Simulation summary

C4H3OsO4P in Cc was studied in HSE06+D3, where its calculated min. direct gap equals 4.276 eV. Within DD-r²SCANH, LiCN in Pnma is found to have a calculated min. direct gap of 10.44 eV.